K2In7 [P-3m1] / r²SCAN / bulk modulus B: 29 GPa